DFT results

DFT-r2SCAN predicts that La2Ti2SiO9 (C2/m) has a calculated direct gap Eg^dir of 3.11 eV.
DFT-r2SCAN gives ordered Mg0.25Cd0.25Zn0.5S (I-42m) a net magnetization of 0.00 Bohr magnetons per atom.